First-principles data

formula; symmetry; functional; result; experiment
potassium peroxide; Cmce, no. 64; vdW-DF2; heat of formation -1.36 eV per atom; formation enthalpy = -496 kJ/mol (298 K)
Ti₂GaN MAX phase; -; r²SCAN0; "elastic tensor component C33 336 GPa; elastic tensor component C44 137 GPa; elastic tensor component C66 140 GPa"; -